Calculated properties

Crystal & Space group & Case & Functional & Remark & Result \\
\hline
amorphous mixed oxide of indium, gallium and zinc in the atomic proportions 1:1:4 & - & In atom (neighbours O at 2.08, 2.08, 2.10, 2.22 and 2.38 Å; nearest metal Zn at 3.00 Å; 2.56 Å from the defect) at an O vacancy (charge +2; the missing O was bonded to 1 In, 1 Ga and 2 Zn; nearest metals Zn at 2.1 Å, Zn at 2.3 Å, Ga at 2.3 Å, In at 2.6 Å and Ga at 2.9 Å) & DFT-r2SCAN & not checked against measurements; a learned potential made the glass; without the cell's charged background, about 0.2 eV higher per unit of positive charge; with the core hole its sign may differ & initial-state indium 1s core-electron binding energy minus its mean value in the film without defects 0.64 eV; initial-state In 1s core-level binding energy shift relative to the same atom in the defect-free structure 0.56 eV \\
rock-salt magnesium oxide & - & Ga atom occupying a Mg lattice site complexed with H in an interstitial position, charge 0, C3v symmetry, local vibrational mode: the 2nd highest of 2, a bend or wag of H across its bond to Ga, 2-fold degenerate & DFT-r2SCAN & - & kinetic energy distribution (KED) fraction for the H atom in the defect 0.90; kinetic energy distribution (KED) fraction for one oxygen atom in the vicinity of the defect 0.03 \\
β-Si3N4 & P63/m & vanadium (V, which isn't a vacancy) on Si's site, charge 0, spin 1/2, about Cs symmetry, nucleus: Si with 4 N at 1.72 to 1.74 Å, 3.05 Å from the atom with the most spin, mean of 2 alike & DFT-HSE06 & the isotropic part lacks core polarization & smallest-magnitude principal value of the ²⁹Si hyperfine tensor -18.7 MHz; intermediate-magnitude principal value of the ²⁹Si hyperfine tensor -19.0 MHz; largest-magnitude principal value of the ²⁹Si hyperfine tensor -22.3 MHz \\
4H-SiC & P63mc & C on Si's site next to P on Si's site, on the quasi-cubic site of Si and the quasi-cubic site of Si, net spin 1 μB at charge 0 and 0 μB at charge -1 & HSE06 + one-dimensional multiphonon theory & one charge is never the lowest (negative U); such values missed their lab check badly, and real capture can be far faster & direct multiphonon electron capture cross-section at 300 K, charge state 0 1.9e-15 cm²; direct multiphonon electron capture cross-section at 150 K, charge state 0 2.2e-15 cm²; direct multiphonon electron capture cross-section at 450 K, charge state 0 1.9e-15 cm²; electron capture coefficient C$_{n}$ at 300 K by direct multiphonon capture, initial charge state 0 3.8e-08 cm³/s; E$_{a}$ of the electron capture cross section around 300 K, defect initially in charge state 0 0.00 eV \\
Ge(100)(2×1) with two H atoms per dimer (one on each Ge) & - & etch step (*Ge)2(*GeH)GeCl + H2O(g) → (*Ge)2GeCl(OH) + *GeH2 (H2O breaking the Ge-Ge dimer bond), 1.28 nm² cell & HSE06-D3(BJ)//r2SCAN+rVV10 & its k-points omit Γ, so the gap may be too wide & calculated initial thin-slab band gap including surface states 1.75 eV; E$_{HOMO}$ − E$_{vac}$ of the slab before reaction -5.42 eV; vacuum-referenced lowest unoccupied eigenvalue of the slab prior to the step -3.67 eV; calculated thin-slab band gap including surface states at the transition state 1.74 eV; calculated E$_{gap}$ (thin slab, incl. surface states, products adsorbed) 1.85 eV \\
perovskite BaTiO$_{3}$:Zn,Ta (1 Zn_Ti + 2 Ta_Ti per 8 f.u.) & - & lowest arrangement found, stress-free, space group Cm, pseudocubic axes a ≤ b ≤ c & DFT (LDA) & the same calculation in PBEsol on the r2SCAN+rVV10 structure missed its lab check & electronic dielectric constant along a 5.74; ε$_{∞}$ along b 5.74; clamped-ion dielectric constant in the c direction 5.70 \\
rutile tin dioxide & - & In atom occupying a Sn lattice site, charge 0, spin 1/2, about Cs symmetry, nucleus: Sn with 6 O at 2.06 to 2.08 Å, 3.69 Å from the atom with the most spin & DD-PBE0 on HSE06 geometries & the isotropic part lacks core polarization & a$_{iso}$(¹¹⁹Sn) 11.6 MHz; anisotropic part (A∥ − a)/2 of the ¹¹⁹Sn hyperfine interaction -0.45 MHz \\
hydroxylated wurtzite ZnO(10$\bar{1}$0) with 3.0 terminal OH, 3.0 bridging OH and 3.0 H$_{2}$O per nm² & - & Si atom (in C3H9Si; bonded to 3 C, and to O of the surface) of reacted SiMe3Cl (split into C3H10OSi (with OH from the slab, with no bond to the surface) and Cl (on Zn)), coverage 0.75 per nm² & HSE06 ΔSCF on r2SCAN+rVV10 geometries & not checked against measurements; other products may be lower & Si 2p3/2 BE shift referenced to Si attached to 3 C and one Cl in chlorotrimethylsilane vapor -1.16 eV \\
W & Im-3m & ordered alloy with Pd on 1 of 16 W sites, neutral W15Pd cell of symmetry Pm-3m, in tension along [100], other stresses relaxed & DFT-r2SCAN & - & volume change at 1% tensile strain 0.4 %; volume change at 2.5% tensile strain 0.9 %; volume change at 5% tensile strain 1.9 %; volume change at 7.5% tensile strain 2.7 %; volume change at 10% tensile strain 3.3 %; volume change at 12.5% tensile strain 3.7 % \\
baddeleyite-type hafnium oxide & - & Ti atom occupying a Hf lattice site complexed with an O self-interstitial, charge -1, spin 1/2, about C1 symmetry, nucleus: O with 2 O at 2.03 to 2.30 Å and 3 Hf at 2.12 to 2.32 Å, part of the defect and with the most spin & DFT-HSE06 & this charge is never the stable one & ¹⁷O A-tensor eigenvalue of smallest magnitude 37.4 MHz; ¹⁷O A-tensor eigenvalue of intermediate magnitude 38.0 MHz; largest-magnitude principal value of the ¹⁷O hyperfine tensor -250 MHz; core contribution to the ¹⁷O Fermi contact term 83.5 MHz \\
HfSiO4 & I41/amd & Al on Si's site next to interstitial H, charge +1, spin 1/2, about C1 symmetry, nucleus: O with 1 Si at 1.63 Å and 2 Hf at 2.11 to 2.31 Å, 2.83 Å from the atom with the most spin & PBEsol on HSE06 geometries & - & isotropic part of the ¹⁷O hyperfine tensor -2.03 MHz; uniaxial hyperfine constant b of the oxygen-17 nucleus (A∥ = a + 2b) -5.62 MHz; integrated spin magnetization in the atom's Voronoi volume 0.035 electrons \\
short-circuited Pt(001)/PbZr$_{0.5}$Ti$_{0.5}$O$_{3}$(001)/Pt(001) capacitor with a tetragonal P4mm film & - & 16 cation planes thick, ending in (Zr,Ti)O2 below and PbO above, ordered alloy, fcc Pt strained to fit the film, abrupt single-domain model, polarized away from the top interface & LDA on r2SCAN+rVV10 geometries & not checked against measurements & out-of-plane electric field E$_{z}$ inside the film (negative if antiparallel to P) -3.3 MV/cm \\